Calculated properties

monoclinic Cd<sub>4</sub>Hg<sub>3</sub>Te<sub>7</sub> in C2, Al incorporated on the Cd sublattice (site 3 of 4), 1 in 8; HSE06 (remark: doubtful: it includes the strain energy of another functional's geometry); substitution energy: 1.06 eV
L12 NbRu<sub>3</sub> in Pm-3m, Ag incorporated on the Ru sublattice, 1 in 24; HSE06; substitution energy: 0.97 eV
trigonal MgYAu<sub>2</sub>Zn<sub>2</sub> in P-3m1, Ga incorporated on the Zn sublattice, 1 in 12; r2SCAN+SOC (remark: doubtful: it includes the strain energy of another functional's geometry); substitution energy: -0.24 eV
lithium niobite (LiNbO<sub>2</sub>), Ca incorporated on the Nb sublattice, 1 in 8; r2SCAN+D3(BJ)-ATM; substitution energy: 2.00 eV
monoclinic ScInGaN<sub>3</sub> in C2/m, Cd incorporated on the Ga sublattice (site 1 of 2), 1 in 4; WC (remark: doubtful: it includes the strain energy of another functional's geometry); substitution energy: 2.31 eV
orthorhombic La<sub>2</sub>MnRh<sub>3</sub>Sb<sub>4</sub> in C222, Ag incorporated on the Rh sublattice (5-fold site), 1 in 9; r²SCAN; substitution energy: 1.44 eV
ZrTi3V8 in P3m1, Hf substituting for Ti (next to 1 Ti, 12 V and 3 Zr), 1 in 9; optPBE-vdW (remark: doubtful: it includes the strain energy of another functional's geometry); substitution energy: -0.22 eV
PdGeS in Pca21, As substituting for Ge, 1 in 8; LDA (remark: doubtful: it includes the strain energy of another functional's geometry); substitution energy: 0.39 eV
Fe2Co2PtNi7 in P4/mmm, Ag substituting for Pt, 1 in 4; MACE-MPA-0 (machine-learned potential); substitution energy: 1.01 eV
LaCoBN in P4/nmm, C substituting for B, 1 in 8; AM05 (remark: doubtful: it includes the strain energy of another functional's geometry); substitution energy: 0.88 eV
tetragonal Ba<sub>4</sub>PdP<sub>2</sub> in I-42d, Cu incorporated on the Pd sublattice, 1 in 4; r²SCAN (remark: doubtful); substitution energy: 1.47 eV
KZn4P3 in R-3m, Ga_Zn defect (4-fold site), 1/16 substitution; PBEsol; substitution energy: 0.39 eV
orthorhombic Zn<sub>3</sub>Sn<sub>2</sub>O<sub>7</sub> in Cmc2<sub>1</sub>, Mg incorporated on the Zn sublattice (site 2 of 2), 1 in 12; PBEsol; substitution energy: -2.74 eV
Sc4IrPt2Zn in R-3m, Mg substituting for Sc (8-fold site), 1 in 16; r2SCAN+SOC (remark: doubtful: it includes the strain energy of another functional's geometry); substitution energy: 0.67 eV
filled skutterudite SrRu<sub>4</sub>Sb<sub>12</sub>, Bi incorporated on the Sb sublattice, 1 in 24; LDA (remark: doubtful: it includes the strain energy of another functional's geometry); substitution energy: 0.44 eV
orthorhombic MgB<sub>7</sub> (magnesium heptaboride) in Imma, Sn incorporated on the B sublattice (site 5 of 5), 1 in 56; r²SCAN; substitution energy: 6.83 eV
NaCl-type scandium monosulfide, Y incorporated on the Sc sublattice, 1 in 27; PBEsol; substitution energy: -0.09 eV
triclinic Bi<sub>2</sub>Ti<sub>4</sub>O<sub>11</sub> (bismuth tetratitanate) in P-1, P incorporated on the O sublattice (site 5 of 6), 1 in 22; r²SCAN; substitution energy: 7.11 eV
ScHfTi2Sb2 in I4mm, Ta substituting for Ti, 1 in 10; r²SCAN; substitution energy: 0.47 eV
rhombohedral barium bismuthate in R-3, Ge incorporated on the Bi sublattice (site 2 of 2), 1 in 6; HSE06 (remark: doubtful: it includes the strain energy of another functional's geometry); substitution energy: -1.36 eV
monoclinic La<sub>2</sub>Cr<sub>2</sub>C<sub>3</sub> in C2/m, Mo incorporated on the Cr sublattice, 1 in 8; PET-OMat-S (machine-learned potential); substitution energy: 0.17 eV
hexagonal Mg<sub>5</sub>Ni in P-62m, Ca incorporated on the Mg sublattice (next to 10 Mg and 2 Ni), 1 in 30; PET-OMat-S (machine-learned potential); substitution energy: 0.48 eV
monoclinic KMo<sub>2</sub>O<sub>2</sub>Cl<sub>7</sub> in C2/c, F incorporated on the Cl sublattice (site 4 of 4), 1 in 14; HSE06; substitution energy: -1.87 eV
hexagonal Nb<sub>4</sub>GaC<sub>2</sub>P in P-6m2, Li incorporated on the Ga sublattice, 1 in 4; r²SCAN; substitution energy: 1.28 eV